Calculated properties

r2SCAN+rVV10 gives the (11$\bar{2}$0) surface plane of Cd$_2$BeMg$_2$Te$_5$ (R3m, No. 160) (4.5 Å thin film) a conduction band minimum below the vacuum level of 3.1 eV.
r2SCAN predicts that the (110) surface plane of rutile hafnia (P4$_2$/mnm, No. 136) (10.1 Å thin film) has a conduction band minimum below the vacuum level of 3.9 eV. Measurements on HfO2 (phase not stated) find an electron affinity of 2.5 eV.